First-principles data

At the r2SCAN+rVV10 level, a top Zn atom (originally bonded to 5 F) carrying 1 acac (the surface has 1 F fewer) on ZnF$_2$(101) slab (surface unit cell of 1.32 nm²) shows a Bader charge of the Zn atom of 1.50 e, a total net charge on the ligands (Bader) of -0.62 e, an outward displacement of the Zn atom of 0.20 angstrom, a d$_{min}$(Zn–surface) of 2.01 angstrom and a residual coordination number of the Zn atom to the surface of 4.

At the DFT-PBEsol level, Fe_5/β-Si$_3$N$_4$(0001) (bare surface) (putative global minimum, unreacted with the surface) (remark: the same calculation in r2SCAN+rVV10 missed its lab check; the surface is metastable, as it has a lower form) shows a binding energy per atom relative to isolated adatoms (positive = bound) of -0.20 eV, a formation energy per atom with respect to bulk metal of 0.71 eV, a mean adsorption energy per atom relative to free atoms (positive = exothermic) of 4.95 eV and an energy to split into supported clusters of 3 and 2 atoms of -0.84 eV.

At the DFT-r2SCAN level, a vacancy–lanthanum defect pair (VO–LaAl) in alpha-Al$_2$O$_3$ (R$\bar{3}$c) (total magnetization (μB): 1 for q = -1, 0 for q = -2) (remark: the spin is unsure; a lower electronic state was found; one charge would lose its carrier to a band; such barriers missed their lab check, and real ones can be far lower) shows a classical barrier for electron capture at charge state -1 (configuration-coordinate diagram) of 0.34 eV and an electron capture barrier from Marcus theory (initial charge state -1) of 0.33 eV.

At the PBE0-D3(BJ)//ωB97X-D3(BJ) level, the gas-phase proton-transfer reaction WH(O)Cl$_3$ + H$_2$ → WH$_2$(O)Cl$_2$ + HCl (remark: the same calculation in ωB97M-V missed its lab check on transition metals' reaction enthalpies) shows an enthalpy of reaction at 298 K of 59.8 kJ mol⁻¹.

According to harmonic transition-state theory on r2SCAN+rVV10//rev-vdW-DF2, Cl loss from adsorbed NiCl$_2$ to give NiCl* and Cl* on the Ni/Si termination of NiSi(111) in the presence of preadsorbed Si (2.6 atoms nm⁻²) (1.16 nm² surface supercell) (remark: the same calculation in rev-vdW-DF2 missed its lab check on clean surfaces' barriers; it may split as it lands) has a log10 of the forward rate coefficient in s⁻¹ at 200 °C of 10.0, a log10 of the forward rate coefficient in s⁻¹ at 300 °C of 10.5 and a log10 of the forward rate coefficient in s⁻¹ at 400 °C of 10.8.

According to DFT-r2SCAN, an In atom (bonded to 5 O and 1 H; to 5 O without the defect; 2.21 Å from the defect) at an O vacancy holding one H (charge +1; as H on metal; the missing O was bonded to 1 In and 2 Zn; nearest metals Zn at 1.7 Å, Zn at 1.9 Å, In at 2.2 Å, Zn at 3.3 Å and Zn at 3.5 Å) in a-In-Zn-O (cation ratio In:Zn = 1:1) (remark: such values missed their lab check, which had only other elements; a learned potential made the glass) has a ¹¹⁵In quadrupole coupling C_Q (eQV_zz/h) of 316 MHz and an electric field gradient asymmetry parameter of 0.11.

According to TASK, substitutional Mg on an In site near the amorphous HfO$_2$/amorphous In$_3$GaZn$_2$O$_8$ interface (at a depth of 1.1 Å in amorphous In$_3$GaZn$_2$O$_8$ from interface 2, 6-fold coordinated by O) (remark: one site in one model; involves a charge at which the stack's own anions bond to each other; not converged with the cell's size; the same calculation in HSE06 missed its lab check) has a defect effective U parameter centered on charge state 0 of -0.49 eV.

According to r2SCAN with a full core hole, an O atom (neighbours Zn at 1.91 Å (which has 4 O), Zn at 1.93 Å (4 O), Zn at 1.96 Å (4 O); 3.11 Å from the defect) at an O vacancy (charge +2; the missing O was bonded to 2 In and 2 Zn; nearest metals Zn at 1.8 Å, In at 2.6 Å, Zn at 2.6 Å, In at 2.7 Å and In at 3.4 Å) in amorphous InGaZnO_x (In/Ga/Zn molar ratio 2/1/3) (broadened by 1 eV, energy scale aligned to the experimental peak of ZnO) (remark: such values missed their lab check; a learned potential made the glass; includes a lasting rearrangement of the glass) has an O K-edge onset energy (σ = 0.25 Mb) of 531.46 eV, a centroid energy of the O K-edge absorption spectrum between 528 and 548 eV of 538.51 eV, a X-ray absorption peak energy E$_p$ (O K edge, 1st of 3 peaks) of 533.3 eV, an O K-edge absorption peak energy (2nd of 3 peaks) of 536.0 eV and a hν at O K-edge XAS peak 3 of 3 of 543.0 eV.

According to ωB97X-D3(BJ), the gas-phase reaction of CoH(PF$_3$)$_3$ with H$_2$ giving the oxidative-addition product CoH$_3$(PF$_3$)$_3$ has a r(H···H) in the product, broken bond of 1.84 angstrom, a residual Mayer bond order of the cleaved H-H bond in the product of 0.04, a product Co-H bond length (bond formed by the reaction) of 1.46 angstrom, a Co–H Mayer bond order in the product (new bond) of 0.71 and a q$_{Hirshfeld}$(Co) in the product of -0.23 e.

At the LC-ωPBE level, a Ge dangling bond (backed by two Si and one Ge) near the interface of SiO2 on relaxed Si0.75Ge0.25(001) (1.4 Å into the Si0.75Ge0.25 from interface 1, total charge 0, reaction: Ge• + HF → Ge-F + H) (remark: one path at one site in one model; not checked against measurements) shows a ΔE(∞), reactants and products each at infinite separation of 1.29 eV.

According to RPBE on r2SCAN geometries, bismuth impurity atoms dissolved in TaC (Fm$\bar{3}$m) (chemical potentials bounded by the elemental phases or spontaneous vacancy formation, competing compounds not considered) (remark: the same calculation in r2SCAN missed its lab check; may not be converged with the cell's size; this route is in doubt) has an activation energy for C-vacancy-mediated diffusion at equilibrium under Ta-rich conditions, referenced to the most stable site of 6.35 eV and a C-rich equilibrium activation enthalpy of diffusion via V_C, with its most stable site as the zero of energy of 7.60 eV.

According to DFT-HSE06, an iron substitutional on hafnium (FeHf) in zircon-type HfSiO$_4$ (charge 0, spin 3, about C1 symmetry, nucleus: Hf with 8 O at 2.07 to 2.29 Å, 3.83 Å from the atom with the most spin) (remark: the ground state is unsure) has a Voronoi spin population of the atom of -0.011 electrons, a l = 1 component of the spin population in the atom's PAW sphere of -0.001 electrons and a d contribution to the site's PAW-sphere spin magnetisation of -0.011 electrons.

At the RPBE level, the aluminum (111) surface with a quarter of its top-layer atoms replaced by zirconium (remark: the added element's arrangement is assumed) shows an E$_{vac}$ − E$_F$ of 3.99 eV.

At the LAK on r2SCAN geometries level, an O atom (bonded to 4 Zn; 3.51 Å from the defect) at an O vacancy holding one H (charge -1; as H on metal; the missing O was bonded to 1 In and 2 Zn; nearest metals Zn at 1.6 Å, Zn at 1.8 Å, In at 1.8 Å, In at 2.8 Å and Zn at 2.8 Å) in amorphous In-Ga-Zn oxide (In:Ga:Zn = 1:1:4) (remark: such values missed their lab check; a learned potential made the glass; metals trap two of the electrons, and in HSE06 such forms are almost never as stable as charge +1) shows a ¹⁷O C_Q of 0.88 MHz.

At the r2SCAN+rVV10 level, one HF molecule in GeS$_2$ in non-crystalline form (at the migration bottleneck of one glass model, centred 3.3 Å from the nearest atom before gas insertion, tightest contact 2.70 Å from guest H to host S) (remark: a learned potential made the glass) shows a site-to-site jump distance across the barrier of 1.1 angstrom, a Δr$_{max}$ of the glass atoms (initial to final state of the jump) of 0.2 angstrom, a single-jump E$_a$ from the less stable side (coarser settings) of 0.08 eV and a saddle-point energy of that single hop relative to its lower-energy endpoint (lower-precision settings) of 0.08 eV.

According to rev-vdW-DF2, OH adsorbed on Mo(110) precovered with 1.1 PhMe per nm² (1.75 nm² surface supercell) has an adsorbate net charge from Bader charge analysis of -0.65 e, a ΔΦ (after minus before adsorption) of -0.19 eV and an ω$_{max}$ of the adsorbate (harmonic) of 3621 cm-1.

According to r2SCAN+rVV10, the reaction Hf* + 4 F* + 2 H2(g) → Hf vacancy + HfH2F2(g) + 2 HF(g) at a top Hf atom (originally bonded to 6 F; already out on the surface, 6.3 Å from its lattice site) on F-terminated m-HfO$_2$($\bar{1}$11) (18.3 F nm⁻²) (with surface reconstruction, 1.31 nm² surface cell) (remark: this method missed its lab check on which materials etch; the surface has many rebuilt forms, and lower ones may exist; the surface is metastable, as it has a lower form) has a net reaction energy per atom removed of 7.10 eV.

At the PBE0-D3(BJ)/SMD//B3LYP-D4 level, the aqueous cleavage of the Si-O bond of Si(OH)3-OHf(OH)3 (a cluster model of a silicate of Hf) by H3PO4 (3 further explicit waters, etchant at 1 mol/L, associative path) (remark: this method missed its lab check; the change with temperature is unreliable; the metal has fewer neighbors than in many solids, so may react far more easily than its film; the metal may hold too few waters; forms with a further bridge, which can be much lower, were left out) shows a log10 of the reaction rate per bond in 1/s from the Eyring equation at 80 °C with 1 M etchant of 0.5 and a log10 of the reaction rate per bond in 1/s from the Eyring equation at 160 °C with 1 M etchant of 2.8.

At the LAK with a full core hole on r2SCAN geometries level, an O atom (neighbours Zn at 1.93 Å (which has 5 O), In at 2.06 Å (6 O), In at 2.07 Å (5 O)) in amorphous InGaZnO_x (In/Ga/Zn molar ratio 4/2/3) (quenched structure 5, no defects, broadening of 1 eV, energy axis shifted so the ZnO peak matches experiment) (remark: not checked against measurements; a learned potential made the glass) shows a maximum cross-section σ$_{max}$ of the 1st of 3 O K-edge absorption peaks of 0.87 Mb, a X-ray absorption cross-section σ at the 2nd of 3 O K-edge peaks of 0.89 Mb and a peak absorption cross section σ$_{peak}$ at the oxygen K edge (3rd peak out of 3) of 0.69 Mb.

At the r2SCAN molecular dynamics level, the recoil ejection of Ga(OH) from the surface of GaN(0001) with 0.75 ML OH and 0.25 ML H$_2$O on top Ga sites (one run with Ga(OH) recoiling as a unit at an initial 11.01 eV along the outward normal, bound to the surface by 3 Ga–N bonds, its Ga starting 2.34 Å below the uppermost atom, 1.05 nm² supercell at 0 K) shows a force pulling the Ga(OH) fragment back toward the surface at 151.3 fs of 0.08 eV/Å and a force pulling the Ga(OH) fragment back toward the surface at 193.3 fs of 0.19 eV/Å.

According to HISS + one-dimensional multiphonon theory with HSE06 coupling, rhenium at the tin position in rutile SnO₂ (#136) (total magnetization (μB): 1 for q = +2, 2 for q = +1) (remark: depends on where the coupling is taken; such values missed their lab check badly, and real capture can be far faster) has a hole trapping cross-section at 300 K, direct multiphonon mechanism, trap charge +1 before capture of 1.7e-21 cm².

At the PBEsol on r2SCAN+rVV10 geometries level, a P-3m1 hexagonal La$_2$O$_3$ (0001) film, free-standing, 4 cation layers (each face with 3 O swapped for NH per 53 Å² cell, 2 × 2 lateral supercell, indexing cell 3.9 × 3.9 × 6.1 Å) (remark: not checked against measurements) shows a surface energy γ (mean of both faces, relative to the crystal and free NH3 and H2O at 0 K) of 2.27 J/m², an energy relative to the bulk hexagonal (P-3m1) phase and free NH3 and H2O at 0 K of 947.6 meV per cation and a total-energy change per substitution of NH for O on the bare film, with uptake of NH$_3$ and release of H$_2$O (negative when energetically favoured) of 1.644 eV.

According to TASK, a Si vacancy near the interface of SiO2 on Si(001) under 1.5% biaxial tension (Si side of interface 1, 2.1 Å in, site bound to 4 Si) (remark: one site in one model; the defect moves or rebonds away from this site; includes a wider rearrangement of the stack; its rebonding leaves an atom further out short of a bond; the same calculation in HSE06 missed its lab check) has a defect level (0/-1) above E$_V$ of silicon of 0.28 eV.

According to harmonic transition-state theory on RPBE//rev-vdW-DF2, the reaction Ni(CH2CHCH2)(Cp)* → Ni(Cp)* + CH2CHCH2* on Ni-terminated δ-Ni2Si(100) (axes b < a < c) precovered with 1.9 CH2CHCH2 per nm² (1.05 nm² surface supercell) (remark: the layer rearranges into a higher form than its reference, and a lower one may exist; no saddle was found on the path; may be too fast, as any rise to the separated fragments isn't counted) has a log10 of the reactive sticking coefficient at 300 °C, neglecting site blocking by the layer of -12.8.

According to r2SCAN+rVV10, the reaction NH2(g) + H* → NH3(g) (abstraction by a radical) at a surface C atom on H-covered diamond (111) surface (surface cell area 0.88 nm²) has a transition-state interatomic distance of the N–H bond made in the reaction of 1.40 angstrom, a R(C-H) in the transition-state geometry, bond broken of 1.26 angstrom and a lower bound on ν$_{imag}$ at the transition state of 1011 cm-1.

According to DFT-r2SCAN, BaTiO$_3$ (P4mm) (tetragonal perovskite, pulled along [111] with every other stress component zero) (remark: in r2SCAN the structure is unstable, or nearly so, even before it's strained; the structure may change to another form before the highest stress; on a k-mesh that may miss the band edges) has a calculated energy gap E$_g$ at tensile strain ε = 8.4% of 3.31 eV, a calculated energy gap E$_g$ at tensile strain ε = 8.8% of 3.32 eV, a calculated energy gap E$_g$ at tensile strain ε = 10% of 3.41 eV, a calculated energy gap E$_g$ at tensile strain ε = 11.2% of 3.50 eV, a calculated energy gap E$_g$ at tensile strain ε = 11.9% of 3.54 eV and a calculated energy gap E$_g$ at tensile strain ε = 12.5% of 3.60 eV.

At the DFT-r2SCAN level, a vacant Si site near the interface of Al$_2$O$_3$ on 4H-SiC(0001) (Al$_2$O$_3$ on Si-face 4H-SiC(0001), interface 1, 5.9 Å deep in the 4H-SiC, site with 4 C neighbours) (remark: one site in one model; a metastable level in HSE06; the defect moves or rebonds away from this site; the same calculation in HSE06 missed its lab check) shows a +1/-1 trap level above the valence band edge of 4H-SiC of 1.43 eV.

At the transition-state theory on r2SCAN+rVV10 level, the reaction O-Si(SiCl3)Cl2* + H2O2 → O-Si(SiCl3)Cl(OOH)* + HCl (co-reactant's ligand exchange; following O-H* + Si2Cl6 → O-Si(SiCl3)Cl2* + HCl; the grafted Si is bonded to one O of the surface; SiCl3 = trichlorosilyl) on low-cristobalite SiO$_2$(101) carrying 4.9 single (Q³) SiOH groups per 100 Å² (1.63 nm² surface cell) (remark: this method missed its lab check on barriers) shows a log10 of the first-order rate constant in s⁻¹ for barrier crossing from the adsorbed state at 300 °C of 4.9 and a log10 of the first-order rate constant in s⁻¹ for barrier crossing from the adsorbed state at 400 °C of 5.9.

According to DFT-PBEsol, Y substitution for Hf at the ($\bar{1}$11) twin boundary in m-HfO$_2$ (charge state -1, one solute atom per 1.32 nm²) (remark: not checked against measurements; no finite-size charge correction; the two grains differ in potential) has an impurity segregation energy at the most favourable site with respect to a substitutional lattice site in bulk HfO$_2$ (negative = exothermic) of -0.61 eV.

At the HSE06 on r2SCAN geometries level, an O atom (bonded to 1 In and 4 Zn; 3.95 Å from the defect) at an O vacancy holding one H (charge -1; as H on metal; the missing O was bonded to 1 In and 3 Zn; nearest metals In at 1.5 Å, Zn at 1.8 Å, Zn at 1.9 Å, Zn at 2.2 Å and In at 3.3 Å) in a-In-Zn-O (cation ratio In:Zn = 1:3) (remark: such values missed their lab check; a learned potential made the glass; it may ionize in a larger cell; metals trap two of the electrons, and in HSE06 such forms are almost never as stable as charge +1; the sign means little, as η is near 1) shows a ¹⁷O C_Q of -1.66 MHz.

At the DD-PBE0 level, an interstitial N2 molecule in amorphous Ga-Zn oxide (Ga:Zn = 1:1) (mean over sites beside voids) (remark: a learned potential made the glass; not checked against measurements; a lower hop is often missed; one hop doesn't show how mobile it is) shows a lowest single-jump migration energy E$_m$ of N$_2$ (charge 0) of 1.55 eV.

At the DFT-r2SCAN level, an O atom (bonded to 1 In and 2 Ga; 3.47 Å from the defect) at interstitial H (charge -1; as a hydroxyl; nearest metals Ga at 2.5 Å, In at 2.7 Å, In at 2.9 Å, In at 2.9 Å and In at 3.0 Å) in amorphous InGaZnO_x (In/Ga/Zn molar ratio 3/2/1) (remark: not checked against measurements; a learned potential made the glass; it may ionize in a larger cell; metals trap two of the electrons, and in HSE06 such forms are almost never as stable as charge +1; includes a lasting rearrangement of the glass; without the cell's charged background, about 0.2 eV higher per unit of positive charge; with the core hole its sign may differ) shows an O 1s XPS binding energy shift (initial-state approximation) referenced to the mean of all O sites in the defect-free film of 0.12 eV and an initial-state oxygen 1s core-electron binding energy minus that of the same atom without the defect of 0.03 eV.